DFT results

Calculations on one N2 molecule in amorphous SnO2 (at one cell's bottleneck, in a ring of 6 Sn and 6 O atoms, centred 1.28 Å from the nearest atom of the undisturbed glass, closest contact N to O 2.17 Å) with r2SCAN+rVV10 (remark: a learned potential made the glass; bonds of the glass change; for the intact gas, which may also react with the glass; a lower path may be missing) yield a hop distance over the barrier of 2.6 Å, a maximum net displacement of a glass atom in the jump over the barrier of 2.0 Å, a hopping barrier for that one jump from its shallower minimum, using coarser settings of 0.86 eV and a hopping barrier for that one jump from its deeper minimum, using coarser settings of 2.30 eV.

With r2SCAN+rVV10, we obtain for Zr(NEtMe)4 adsorbed on bare β-Si3N4(0001) (coverage 0.67 per nm², intact) (remark: partly dissociated, with a bond stretched by over 18%; the surface is metastable, as it has a lower form) a Bader net charge on the adsorbed molecule or its fragments of -0.30 e and a change in vacuum level on adsorption of -1.48 eV.